Computed values

[transition-state theory on RPBE//r2SCAN+rVV10] OH-covered SiO2 (101) surface (α-cristobalite model) with 4.9 (Si-O)3Si-OH groups per nm², etch step (*O)2Si(OH)2 + H3PO4(g) → (*O)Si(OH)2(OPO(OH)2) + *OH (H3PO4 breaking the Si-O back bond; once the site has reacted with 1 H2O), surface area of 1.63 nm² per cell (remark: r2SCAN+rVV10 missed its lab check on barriers; a higher saddle may lie on the way; the saddle may be that of another motion): log10 of the rate of crossing the barrier in s⁻¹ (from the gas at 1 Torr, per free site, 600 °C) = -6.2, log10 of the rate constant of crossing the barrier in s⁻¹ (from the adsorbed state, 25 °C) = -13.4, log10 of the rate constant of crossing the barrier in s⁻¹ (from the adsorbed state, 250 °C) = -2.6, log10 of the rate constant of crossing the barrier in s⁻¹ (from the adsorbed state, 600 °C) = 3.2